DFT results

| Crystal | Symmetry | Theory | Bulk modulus [GPa] |
|---|---|---|---|
| Mo3 V1 | Immm | DFT-PBEsol | 263 |
| PbSi5C6 | P31m | DFT-PBEsol | 198 |
| Al1 Ga3 In2 Sb6 | P3m1 | PET-MAD-S 1.6 (machine-learned potential) | 46 |
| Bi2 F2 S1 Te1 | P3m1 | optPBE-vdW | 37 |
| Ra2ZnWO6 | Fm-3m | PET-MAD-S 1.6 (machine-learned potential) | 93 |
| Ca1 Mg1 Pt2 Sr1 | Imm2 | PET-MAD-S 1.6 (machine-learned potential) | 61 |
| Ag2 S1 Se1 Sn1 Te1 | Cc | DFT-PBEsol | 50 |
| Ag1 Cd2 Se4 Tl1 | I-42m | DFT-PBEsol | 51 |
| K4 Pd1 Pt1 S4 | Cm | DFT-PBEsol | 37 |
| ordered LiGaSe1.5S0.5 | C2 | SevenNet-l3i5+D3(BJ) (machine-learned potential) | 40 |
| Au1 Zn2 Zr1 | Fm-3m | MACE-MPA-0 (machine-learned potential) | 122 |
| In3 Nb1 O4 | Imm2 | DFT-PBEsol | 26 |
| Mo2PtRh | P4/mmm | DFT-PBEsol | 302 |
| Hg3S2Se | P31m | PET-OMat-S (machine-learned potential) | 45 |
| ordered Mg0.5Hg0.5Te | Cm | SevenNet-0 (machine-learned potential) | 35 |
| Ag1 Sn1 Zn1 | F-43m | hybrid DFT (HSE06) | 60 |